First-principles data

1. Er2Ni3B6 (No. 65): r2SCAN enthalpy of formation -0.65 eV/atom
2. Th2Pd2In (No. 127): r2SCAN enthalpy of formation -0.84 eV/atom
3. ScWC2 (No. 166): Eliashberg theory (on r²SCAN's linear response, with PBEsol's spin-orbit correction) linear specific heat coefficient γ_el (r2SCAN, incl. any SOC correction) 10.20 mJ/(mol K²), anisotropic Eliashberg T_c (r2SCAN, with any spin-orbit correction) 17.8 K, λ 1.60, r2SCAN superconducting transition temperature from isotropic Eliashberg theory including any spin-orbit correction 17.2 K, r2SCAN pairing gap variation over the Fermi surface, with spin-orbit correction if any 38 %, clean-limit London penetration depth (r2SCAN, with any spin-orbit correction) 61 nm
4. CrP2O7 (No. 4): r²SCAN+U (remark: without scattering by spins) BTE-calculated LTC along the a axis at 300 K using r2SCAN+U 5.55 W m-1 K-1, b-axis lattice thermal conductivity κ_l at T = 300 K from Boltzmann transport theory at the r²SCAN+U level 2.98 W m-1 K-1, lattice thermal conductivity along the c axis at 300 K (BTE, r2SCAN+U) 3.68 W m-1 K-1, largest eigenvalue of κ_lat (r2SCAN+U, phonon BTE, T = 300 K) 5.69 W m-1 K-1, directionally averaged isotopically pure lattice thermal conductivity κ_lat at 300 K from the Boltzmann transport equation with r²SCAN+U 3.91 W m-1 K-1
5. Ta6Mo (No. 12), (001)-oriented surface: r2SCAN surface energy γ 2.83 J m⁻²
6. YInSe3 (No. 62), wavelength: 850, thickness: 600, diameter: 5, bias: 1.2, gap: HSE06, bands: hse06: HSE06, with r²SCAN's spin-orbit correction calculated photodiode E_g 1.18 eV
7. HfRu (No. 227): r2SCAN net magnetization 0.33 μB per atom
8. Li2Pd2Ge (No. 166): r2SCAN smallest unscreened plasma frequency for any polarisation direction 5.18 eV, largest principal plasma frequency 6.96 eV, ρλ figure of merit along the least favorable axis 14.3 10⁻¹⁶ Ω m², rms electron velocity at the Fermi level 8.72 10⁵ m/s, ω_p,a 6.96 eV, ħω_p,b 6.96 eV